DFT results

Ca-doped wurtzite GaN with 18.8% cation substitution and compensating N vacancies on 6.25% of N sites, fully relaxed Ga₃₉Ca₉N₄₅ supercell, one special quasi-random structure
functional: hybrid DFT (HSE06)
remark: this method missed its lab check
calculated energy band gap (counting any defect levels): 1.47 eV

5-layer stack of InSe in AbbA BccB CaaC BccB AbbA stacking, stacking listed bottom to top, anions in uppercase
functional: HSE06 on r²SCAN+rVV10 geometries
remark: not checked against measurements
calculated energy band gap: 1.43 eV